Calculated properties

When CsLuHf2O6 in Amm2, no. 38 (at 1.5 GPa) is calculated with r²SCAN, the volume is 14.0 Å^3/atom.
We ran DFT-LDA on Ga2AsBi in P-4m2, no. 115 (at 2 GPa) and found that its calculated band gap is 0.00 eV.
We ran SevenNet-l3i5 (machine-learned potential) on VFe3N in Pm-3m and found that its volume is 10.2 Å^3/atom.
We ran GGA-PBEsol on Cd2ZnSeTe2 in P3m1, no. 156 and found that its unit-cell edge length a is 4.389 Å, its length of lattice vector c is 21.63 Å, its ρ is 5.746 g cm⁻³, its average nearest-neighbor distance ⟨dNN⟩ is 2.645 Å, its smallest first-neighbour distance of cadmium is 2.630 Å and its distance from cadmium to the furthest atom in its first coordination sphere is 2.809 Å.